Simulation summary

| formula | symmetry | case | method | longest Mg–neighbour distance in the first coordination sphere [Å] | volumetric strain [%] |
|---|---|---|---|---|---|
| MgCd2SnO4 | Imm2, No. 44 | at 5 GPa | DFT-r2SCAN | 1.994 | -16.55 |